First-principles data

FeVSbO6 (P42nm); spin-polarised G₀W₀@r2SCAN; E(lowest empty d) − E_CBM (G0W0, r2SCAN starting point) 0.00 eV
Li2MnWO6 (R3), start: r²SCAN; spin-polarised G₀W₀@r2SCAN; E(lowest empty d) − E_CBM (G0W0, r2SCAN starting point) 0.00 eV